Computed values

| Compound | Space group | System | Functional | Remark | net spin magnetic moment per cell [Bohr magnetons] | max. atomic spin moment m_s [Bohr magnetons] |
|---|---|---|---|---|---|---|
| Janus SnSSe | P3m1 | P substituting for Se, under +0.75% of biaxial strain in the (0001) plane, 11.1% P | PBE+D3(BJ) | doubtful: the moment doesn't fit the electron count, so bands are partly filled on this k-mesh | 0.527 | 0.114 |